DFT results

MnGaBrCl4 (C2/m)
functional: r2SCAN+U+rVV10
density of states effective mass of holes: 14 m0
N_v at 300 K: 1.3e+21 cm^-3
energy separation to the next valence band of the same spin: 0.18 eV

monoclinic Tl₂HfSb₂O₆ (C2/m)
functional: r2SCAN+rVV10
density of states effective mass of holes: 0.98 m0
N_v at 300 K: 2.5e+19 cm^-3
energy spacing of the two uppermost valence bands: 1.56 eV

monoclinic PtSnS₄ (platinum tin sulfide) (P2/m)
functional: r2SCAN+rVV10
density of states effective mass of holes: 2.3 m0
N_v at 300 K: 8.9e+19 cm^-3
energy spacing of the two uppermost valence bands: 0.06 eV

orthorhombic PtPTe (Pbcn)
functional: r2SCAN+rVV10
density of states effective mass of holes: 2.8 m0
N_v at 300 K: 1.1e+20 cm^-3
energy spacing of the two uppermost valence bands: 0.00 eV

monoclinic Tl₂NiCl₂F₂ (C2/m)
functional: r2SCAN+U+rVV10
density of states effective mass of holes: 3.3 m0
N_v at 300 K: 1.5e+20 cm^-3
energy separation to the next valence band of the same spin: 0.04 eV

CdSn2S2Br2 (C2/m)
functional: r2SCAN+rVV10
density of states effective mass of holes: 3.9 m0
N_v at 300 K: 1.9e+20 cm^-3
energy spacing of the two uppermost valence bands: 0.44 eV

Mg(AsF6)2 (P-1)
functional: r2SCAN+rVV10
density of states effective mass of holes: 23 m0
N_v at 300 K: 2.8e+21 cm^-3
energy spacing of the two uppermost valence bands: 0.00 eV

monoclinic C₆H₁₈N₂O₁₀Te₂V₂ (P2₁/c)
functional: r2SCAN+U+rVV10
density of states effective mass of holes: 7.9 m0
N_v at 300 K: 5.6e+20 cm^-3
energy spacing of the two uppermost valence bands: 0.00 eV

monoclinic RbSb₂F₇ (P2₁/c)
functional: r2SCAN+rVV10
density of states effective mass of holes: 5.8 m0
N_v at 300 K: 3.5e+20 cm^-3
energy spacing of the two uppermost valence bands: 0.00 eV

monoclinic CeHCl₅ (C2/c)
functional: r2SCAN+rVV10
density of states effective mass of holes: 7.0 m0
N_v at 300 K: 4.6e+20 cm^-3
energy spacing of the two uppermost valence bands: 0.00 eV

IrWTe4 (Cm)
functional: r2SCAN+rVV10
density of states effective mass of holes: 1.6 m0
N_v at 300 K: 5.1e+19 cm^-3
energy separation to the next valence band of the same spin: 0.17 eV

triclinic LiBrCl₄ (P1̄)
functional: r2SCAN+rVV10
density of states effective mass of holes: 10 m0
N_v at 300 K: 8.4e+20 cm^-3
energy spacing of the two uppermost valence bands: 0.01 eV

triclinic Al₂Si₂O₅(OH)₄ (P1)
functional: r2SCAN+rVV10
density of states effective mass of holes: 15 m0
N_v at 300 K: 1.4e+21 cm^-3
energy spacing of the two uppermost valence bands: 0.01 eV

orthorhombic HfGeSe₄ (Cmc2₁)
functional: r2SCAN+rVV10
density of states effective mass of holes: 0.59 m0
N_v at 300 K: 1.1e+19 cm^-3
energy spacing of the two uppermost valence bands: 0.65 eV

monoclinic GeTaF₇ (P2₁)
functional: r2SCAN+rVV10
density of states effective mass of holes: 9.2 m0
N_v at 300 K: 7e+20 cm^-3
energy spacing of the two uppermost valence bands: 0.00 eV

monoclinic C₃H₂AgN₃O₂ (P2₁/c)
functional: r2SCAN+rVV10
density of states effective mass of holes: 12 m0
N_v at 300 K: 1e+21 cm^-3
energy spacing of the two uppermost valence bands: 0.00 eV

MgSc2I6 (C2/m)
functional: r2SCAN+rVV10
density of states effective mass of holes: 2.5 m0
N_v at 300 K: 1e+20 cm^-3
energy separation to the next valence band of the same spin: 0.01 eV

monoclinic AgBiBr₄ (silver bismuth bromide) (P2/m)
functional: r2SCAN+rVV10
density of states effective mass of holes: 4.4 m0
N_v at 300 K: 2.3e+20 cm^-3
energy spacing of the two uppermost valence bands: 0.39 eV

monoclinic Ta₂VSe₂S₄ (Cm)
functional: r2SCAN+rVV10
density of states effective mass of holes: 6.9 m0
N_v at 300 K: 4.5e+20 cm^-3
energy separation to the next valence band of the same spin: 0.01 eV

orthorhombic PdPTe (Pbcn)
functional: r2SCAN+rVV10
density of states effective mass of holes: 2.4 m0
N_v at 300 K: 9.5e+19 cm^-3
energy spacing of the two uppermost valence bands: 0.04 eV

monoclinic silicon diarsenide (SiAs₂) (C2/m)
functional: r2SCAN+rVV10
density of states effective mass of holes: 0.76 m0
N_v at 300 K: 1.7e+19 cm^-3
energy spacing of the two uppermost valence bands: 0.72 eV

orthorhombic Co(H₂PO₂)Cl·H₂O (Pbca)
functional: r2SCAN+U+rVV10
density of states effective mass of holes: 7.9 m0
N_v at 300 K: 5.6e+20 cm^-3
energy separation to the next valence band of the same spin: 0.00 eV

triclinic Mn₃GeS₇ (P1)
functional: r2SCAN+rVV10
density of states effective mass of holes: 3.6 m0
N_v at 300 K: 1.7e+20 cm^-3
energy separation to the next valence band of the same spin: 0.12 eV

monoclinic Ho(NO₃)₃ (P2₁/c)
functional: r2SCAN+rVV10
density of states effective mass of holes: 10 m0
N_v at 300 K: 8e+20 cm^-3
energy spacing of the two uppermost valence bands: 0.00 eV

monoclinic In(NH₃)(NH₂)F₂ (P2₁/c)
functional: r2SCAN+rVV10
density of states effective mass of holes: 4.1 m0
N_v at 300 K: 2.1e+20 cm^-3
energy spacing of the two uppermost valence bands: 0.22 eV

C8H6N3NaO2 (C2/c)
functional: r2SCAN+rVV10
density of states effective mass of holes: 6.9 m0
N_v at 300 K: 4.5e+20 cm^-3
energy spacing of the two uppermost valence bands: 0.00 eV

tetragonal BaNiS₂ (barium nickel sulfide) (P4/nmm)
functional: HSE
density of states effective mass of holes: 1.4 m0
N_v at 300 K: 4.3e+19 cm^-3

orthorhombic TbTmS₂Cl₂ (Pmm2)
functional: r2SCAN+rVV10
density of states effective mass of holes: 2.0 m0
N_v at 300 K: 6.9e+19 cm^-3
energy spacing of the two uppermost valence bands: 0.02 eV

Li3BiO(OH)4·2H2O (P-1)
functional: r2SCAN+rVV10
density of states effective mass of holes: 11 m0
N_v at 300 K: 8.6e+20 cm^-3
energy spacing of the two uppermost valence bands: 0.03 eV

triclinic AuSCl (P1̄)
functional: r2SCAN+rVV10
density of states effective mass of holes: 2.9 m0
N_v at 300 K: 1.2e+20 cm^-3
energy spacing of the two uppermost valence bands: 0.76 eV

monoclinic LiNpCl₆ (lithium neptunium chloride) (C2/m)
functional: r2SCAN+rVV10
density of states effective mass of holes: 7.7 m0
N_v at 300 K: 5.4e+20 cm^-3
energy separation to the next valence band of the same spin: 0.31 eV

monoclinic hafnium dichloride (HfCl₂) (P2₁/m)
functional: r2SCAN+rVV10
density of states effective mass of holes: 1.7 m0
N_v at 300 K: 5.4e+19 cm^-3
energy spacing of the two uppermost valence bands: 0.05 eV